First-principles data

With r²SCAN, we obtain for H diffusion along the Σ3 (112)[1-10] symmetric tilt grain boundary in bcc W (remark: this method missed its lab check) an energy of substitutional H above the most favourable H configuration there of 2.47 eV and an energy of the H interstitial relative to the lowest-energy H configuration there of 0.00 eV.
With GGA-PBEsol, we obtain for H diffusion along the coherent interface of Ir(111) with Ru(0001) (matched at 1:1 surface cells, rotated by 0°, Ru strained by 0.5% and 0.5%) (remark: the same calculation in r2SCAN missed its lab check; an idealized interface) an energy of substitutional H above the most favourable H configuration there of 1.36 eV.